Neutral antisite gallium on the phosphorus sublattice (GaP) in GaAl3As2SbP (Pm, no. 6) (32 atoms per supercell) was studied in LDA, where its largest spin moment on one atom equals 0.022 μB.

A neutral tungsten vacancy (VW) in a sheet of WSSe (36 atoms per supercell) was studied in r2SCAN, where its calculated widest gap near the Fermi level equals 0.847 eV and its calculated gap between filled and empty levels equals 0.256 eV.

The (11-20) face of TiSi3C4 (P3m1, no. 156) (4.7 Å slab) was studied in PBE (remark: doubtful: it includes the strain energy of another functional's geometry), where its surface energy equals 2.5 J/m2.

The (110) face of RuFe2Ni intermetallic (P4/mmm, no. 123) (6.3 Å slab) was studied in PBEsol, where its density of states within about 0.2 eV of the Fermi level equals 1.537 states/eV per atom, its spin polarisation near the Fermi level equals -11.68 % and its largest spin moment on one atom equals 2.619 μB.

Within HSE06, Al3PAs2 (P3m1, no. 156) is found to have a calculated widest gap near the Fermi level of 2.076 eV and a calculated gap between filled and empty levels of 2.076 eV.

The (10-10) surface of 4H-SiC (P63mc) (5.4 Å film, hydrogen-capped) was studied in PBE, where its distance between the film's outermost nuclei other than H equals 4.447 Å and its shortest distance between two atoms other than H equals 1.886 Å.

scandium zinc aluminum oxide (ScZnAlO4) (R3m, no. 160) was studied in LDA, where its energy of formation equals -3.1 eV/atom.

GdN (Fm-3m) was studied in PBE, where its net moment equals 3.5 μB/atom. When it is measured, the saturation moment per atom is 3.3 μB (0 K).